Calculated properties

According to MACE-MPA-0 (machine-learned potential), CdCsLiO2 (P3m1) has a bulk modulus K of 52 GPa.
According to GGA-PBEsol, BeO4Zn3 (P-4m2) has a bulk modulus K of 158 GPa.
According to SevenNet-0 (machine-learned potential), Au2HfPt (P4/mmm) has a bulk modulus K of 189 GPa.
According to optPBE-vdW, ordered Cs1.5Rb0.5Se (P-4m2) has a bulk modulus K of 13 GPa.
According to HSE, InAlGa2P2Bi2 (Amm2) has a bulk modulus K of 57 GPa.
At the GGA-PBEsol level, FrAlS2 (C2/c) shows a bulk modulus K of 17 GPa.
According to rVV10, S5Se3Sn3Ti (P3m1) has a bulk modulus K of 36 GPa.
At the PET-OMat-S (machine-learned potential) level, Ga2HgSeTe3 (P1) shows a bulk modulus K of 27 GPa.
At the HSE level, Zn2Si (Fm-3m) shows a bulk modulus K of 76 GPa.
According to GGA-PBEsol, Au3NbSe2Te2 (Cmm2) has a bulk modulus K of 35 GPa.
According to GGA-PBEsol, ScInN2 (Pmn21) has a bulk modulus K of 142 GPa.
At the GGA-PBEsol level, CuInSe3Sr (P2_1/m) shows a bulk modulus K of 48 GPa.
According to r²SCAN, Hf2N2O (I4/mmm) has a bulk modulus K of 173 GPa.
According to r2SCAN+rVV10, Ge2PtS6 (C2/m) has a bulk modulus K of 43 GPa.
Experimentally, BaO3Sn (Pm-3m) has a bulk modulus of 145.87 GPa (ceramic, 298 K, 95% dense, derived from measured E and G). At the GGA-PBEsol level, cubic BaO3Sn shows a bulk modulus K of 152 GPa.
At the SevenNet-l3i5 (machine-learned potential) level, F6SnSr (P312) shows a bulk modulus K of 25 GPa.
According to PET-MAD-S 1.6 (machine-learned potential), Br4Cl2PbRbSb (C2) has a bulk modulus K of 12 GPa.
At the r²SCAN level, SiTa2 (I4/mcm) shows a bulk modulus K of 229 GPa.
At the PET-OMAD-S (machine-learned potential) level, CuMoZr2 (Fm-3m) shows a bulk modulus K of 141 GPa.
At the SevenNet-0+D3(BJ) (machine-learned potential) level, W2SeS2Te (P1) shows a bulk modulus K of 50 GPa.
According to rVV10, BiSbSn2Te5 (R3m) has a bulk modulus K of 30 GPa.
According to GGA-PBEsol, O8SrV2Zr (P-3m1) has a bulk modulus K of 74 GPa.
According to GGA-PBEsol, GaLiSe4Zn2 (I-42m) has a bulk modulus K of 51 GPa.
According to GGA-PBEsol, AlMoNb2 (P4_2/mmc) has a bulk modulus K of 193 GPa.
According to GGA-PBEsol, LiHfPtAl (F-43m) has a bulk modulus K of 146 GPa.
At the GGA-PBEsol level, ordered Cs0.5K0.5SbS0.5TeSe0.5 (P1) shows a bulk modulus K of 12 GPa.
According to r²SCAN, Ag2BaBr8 (I422) (remark: doubtful: it relaxed to a cell whose proportions differ from the given one's by over 8%) has a bulk modulus K of 16 GPa.
At the PET-OMAD-S (machine-learned potential) level, InAl4N5 (Imm2) shows a bulk modulus K of 180 GPa.
At the PET-OMAD-S+D3(BJ) (machine-learned potential) level, AuIrS2 (R-3m) shows a bulk modulus K of 124 GPa.
According to LDA, Si3Ge2Sn (Imm2) has a bulk modulus K of 78 GPa.
At the GGA-PBEsol level, AuCs5O2Te (P4/mmm) shows a bulk modulus K of 20 GPa.
According to PET-OMat-S (machine-learned potential), LaNdRh4Pt6 (Immm) has a bulk modulus K of 175 GPa.